DFT results

When Th in the Σ5 (001) twist grain boundary of FCC Ir (most stable site, one solute atom per 0.74 nm²) is calculated with r2SCAN, the d_min(Th-Ir) at the Th solute is 2.85 Å, the Bader charge of solute Th is 1.80 e and the Voronoi volume V_V of solute Th is 17.6 Å^3. When Th solute at the CSL-matched Ir(111)‖Ti(0001) interface (most stable site, one solute atom per 1.02 nm², matched at 16:13 surface cells, rotated by 13.9°, Ti strained by 2.7% and 2.7%) is calculated with r2SCAN (remark: an idealized interface, with no sites tried inside the Ti; the interface's composition is only metastable; a lower structure may exist), the d_min(Th-Ir) at the Th solute is 2.80 Å, the Bader charge of solute Th is 1.72 e, the m_Hirshfeld of the Th solute is 0.00 μB and the Voronoi volume V_V of solute Th is 16.7 Å^3.